{"compound": "hcp Zn", "space_group": "P63/mmc", "system": "at 8 GPa", "method": "PBE", "remark": "doubtful", "average band velocity magnitude at EF [10⁵ m/s]": 14.28}
{"compound": "stishovite (SiO2)", "system": "-1.2% uniaxial strain along [110]", "lab value": "unstrained SiO2 (stishovite, P42/mnm): a = 4.18, c = 2.66 Å (298 K), density = 4.28 g/cm³ (ambient conditions)", "method": "PBEsol", "lattice parameter a [Å]": 4.167, "unit-cell parameter c [Å]": 2.693, "ρ [g cm⁻³]": 4.268, "mean nearest-neighbour distance [Å]": 1.769, "shortest Si–neighbor distance in the first coordination shell [Å]": 1.765, "distance from Si to its farthest first-shell neighbor [Å]": 1.810}